Calculated properties

Task: estimate the r²SCAN+rVV10 result for triclinic C20H24Cl6Sn2 (P-1).
Answer: electrons per atom (filled shells, Cl 3p) 5.4 and band centre from the valence band top (filled shells, Cl 3p) -3.23 eV

Task: estimate the r²SCAN result for AgBi2TaO6 (P21/c).
Answer: elastic constant (C11) 186 GPa, elastic constant (C12) 50.1 GPa, elastic constant (C13) 80.4 GPa, elastic constant (C22) 70.5 GPa, elastic constant (C23) 54.3 GPa and elastic constant (C33) 149 GPa

Q: What does r²SCAN+U give for monoclinic Cs2RbCrO4 (C2)?
A: The mean electron effective mass is 9.60 m_e.

Task: estimate the r²SCAN result for hexagonal FePt3 (P6_3/mmc).
Answer: resistivity times mean free path along worst axis 13.4 ×10⁻¹⁶ Ω m² and spin polarisation of current 44 %